DFT results

HSE06-D3(BJ)//r2SCAN+rVV10 run on clean, OH-free siloxane surface of α-quartz SiO2(0001), reaction ZrCp(NMe2)3 → Zr(C5H5)(NMe2)2* + NMe2* (dissociative adsorption), 1.44 nm² supercell (remark: not checked against measurements) finished: initial-state adsorption energy ΔE_ads (negative if energetically favourable) = -0.84 eV
DFT-r2SCAN run on TaN(001)/a-Al2O3/TaN(001) stack, Ta atom (bonded to 5 N at 2.15 to 2.30 Å and 1 Al at 2.71 Å; in the electrode's outer plane) in a stack (remark: one small model of the interface; the stack has a lower, rebuilt form) finished: ground-state net Bader charge on the tantalum atom = 1.55 e
ωB97M-V/C-PCM//B3LYP-D4 run on the aqueous cleavage of the Si-C bond of Si(OH)2F-CH3 (a cluster model of a low-k organosilicate) by H3PO4, 3 further explicit waters, etchant at 1 mol/L, associative path (remark: this method missed its lab check; the change with temperature is unreliable) finished: log10 of the reaction rate per bond in 1/s from the Eyring equation at 80 °C with 1 M etchant = -13.7, log10 of the reaction rate per bond in 1/s from the Eyring equation at 160 °C with 1 M etchant = -10.9
rev-vdW-DF2 with spin-orbit coupling run on 4-layer GaS slab in the AbbA/CaaC/AccA/CaaC stacking order, site letters run upward through the stack, cations lowercase and anions uppercase (remark: not checked against measurements) finished: calculated bandgap = 1.76 eV
harmonic transition-state theory on optB88-vdW//rev-vdW-DF2 run on surface reaction AlH3Cl* + Cu* → AlH2Cl* + CuH* on θ-CuAl2(101) with a mixed Al/Cu surface termination (remark: the same calculation in rev-vdW-DF2 missed its lab check on barriers; the saddle is only one stage's, and another may be higher; DFT didn't follow the whole path) finished: log10 of the forward rate constant in site⁻¹ s⁻¹ at 200 °C and unit coverages = 10.4, log10 of the forward rate constant in site⁻¹ s⁻¹ at 300 °C and unit coverages = 10.8, log10 of the forward rate constant in site⁻¹ s⁻¹ at 400 °C and unit coverages = 11.1, log10 of the reverse reaction rate per site in s⁻¹ at unit coverages and 300 °C = 9.0
LAK on r2SCAN geometries run on amorphous ternary oxide containing indium and gallium in a mole ratio of 2 to 1, O atom (bonded to 2 In and 2 Ga; 2.88 Å from the defect) at an O vacancy holding one H (charge +1; as H on metal; the missing O was bonded to 2 In and 2 Ga; nearest metals In at 1.9 Å, Ga at 2.0 Å, In at 2.1 Å, Ga at 2.9 Å and Ga at 3.6 Å) (remark: such values missed their lab check; a learned potential made the glass; includes a lasting rearrangement of the glass; the sign means little, as η is near 1) finished: nuclear quadrupole coupling constant C_Q of ¹⁷O = -1.50 MHz
harmonic transition-state theory on RPBE//rev-vdW-DF2 run on the reaction Si3H8* → SiH3SiH2SiH2* + H* on Si-terminated Mo3Si(110) precovered with 3.7 N(CH3)2 per nm², 1.35 nm² cell (remark: the layer rearranges into a higher form than its reference, and a lower one may exist; the search may have missed a lower arrangement of the layer) finished: log10 of the reverse reaction rate per site in s⁻¹ at unit coverages and 300 °C = 8.7, log10 of the reactive uptake coefficient at 300 °C, excluding site blocking by the layer = -8.4
DD-PBE0 on HSE06 geometries run on disilicon dinitride oxide (Si2N2O) [Cmc21, No. 36], B_{Si}–C_{N} pair, charge -1, spin 1/2, about C1 symmetry, nucleus: Si with 1 O at 1.63 Å and 3 N at 1.70 to 1.74 Å, 4.2 Å from the atom with the most spin (remark: the isotropic part lacks core polarization) finished: ²⁹Si Fermi contact term = -7.67 MHz, ²⁹Si dipolar hyperfine coupling T (A∥ = a_iso + 2T) = -0.67 MHz
HSE06 (relaxed in HSE06) + transition-state theory with r2SCAN prefactors run on oxygen vacancy (V_O) in amorphous indium zinc oxide with In:Zn = 1:2, 156-atom supercell, sample 5 (remark: a learned potential made the glass; not checked against measurements; corrected for the glass's own relaxation) finished: base-10 logarithm of the defect diffusivity in cm²/s at 200 °C, Fermi energy at the conduction band edge, with trapping at charge 0 = -15.5, base-10 logarithm of the defect diffusivity in cm²/s at 400 °C, Fermi energy at the conduction band edge, with trapping at charge 0 = -10.9
r2SCAN+rVV10 run on a-InGaZnO4 slab with a surface OH concentration of 6.9 per nm², reaction O-SnCl3* + H2O → O-SnCl2(OH)* + HCl (co-reactant's ligand exchange; following O-H* + SnCl4 → O-SnCl3* + HCl; the grafted Sn is bonded to one O and one OH of the surface), 1.16 nm² supercell (remark: includes a rearrangement of the surface; one patch of a glass that a learned potential made; other bonds change too) finished: ZPE correction to E_ads (before reaction) = 0.08 eV
HISS run on 4H-silicon carbide, C_{Si}–F_{C} pair, hk configuration, Si(h) and C(k) sites, total magnetic moment 1 μ_B for q = +2 and 0 μ_B for q = +1 (remark: may be a broken-symmetry spin state; other motions may carry the capture; one vibration describes it poorly; the carrier moves to other atoms on the way, and a lower barrier may exist; such barriers missed their lab check, and real ones can be far lower) finished: nonradiative electron capture barrier in the Marcus approximation, charge state +2 before capture = 0.30 eV
B2GP-PLYP-D3(BJ)//ωB97X-D3(BJ) run on gaseous CoCp(CO)(NCMe)⁺, doublet, cation of: (acetonitrile)(carbonyl)(cyclopentadienyl)cobalt (remark: spin-contaminated) finished: quartet-state electronic energy with respect to the doublet state = 0.72 eV
ωB97X-D3(BJ) run on the transition state of the gas-phase protolysis Al(CH3CH(CH3)O)(CH3)2 + CH3OH → Al(CH3O)(CH3)2 + CH3CH(CH3)OH, singlet path finished: interatomic distance R(H-O) of the incipient bond = 1.23 angstrom, H–O Mayer bond order (forming bond) = 0.44
PBEsol + spin-orbit coupling + Landauer transport run on interstitial O at the asymmetric 35.4° grain boundary (1 -4 1)/(-11 -4 5) (Σ27) in fcc Ir, site ranked 16 of 123 from the most stable by a learned potential, 1.06 solute atoms per nm² (remark: the same calculation in r2SCAN missed its lab check on pure metals' clean boundaries; the solute changed the boundary's structure) finished: ΔγGB (specific resistance change from the clean GB) = -0.006 fΩ m², specific resistance = 0.643 fΩ m², mean reflection coefficient for electrons arriving from the (1 -4 1) grain = 55.5 %, mean reflection coefficient for electrons arriving from the (-11 -4 5) grain = 55.2 %, Landauer conductance divided by cross-sectional area = 0.8619 ×10¹⁵ S/m²
DFT-r2SCAN run on amorphous indium gallium zinc oxide with an atomic ratio of In:Ga:Zn = 1:1:2, O atom (bonded to 1 In, 1 Ga and 2 Zn; 3.92 Å from the defect) at an O vacancy (charge 0; the missing O was bonded to 1 In and 2 Zn; nearest metals Zn at 1.9 Å, Zn at 2.0 Å, Ga at 2.7 Å, In at 2.7 Å and Zn at 3.5 Å) (remark: not checked against measurements; a learned potential made the glass; with the core hole its sign may differ) finished: initial-state oxygen 1s core-electron binding energy minus its mean value in the film without defects = 0.36 eV, initial-state contribution to the O 1s binding energy shift, referenced to the same atom with no defect present = 0.12 eV
DFT (LDA) run on bilayer of α-In2Se3-type Ga2Te3 (fourfold side down) on α-In2Se3-type Ga2Te3 (fourfold side up) midway between AcBbA BaAcB and AcBbA CbBaC stacking, site letters run upward through the stack, cations lowercase and anions uppercase (remark: not checked against measurements; rough, as the gap is nearly or fully closed; a layer's own planes slip at some shifts, so it may keep its form only by symmetry) finished: interlayer separation measured between the facing planes of atoms = 3.426 angstrom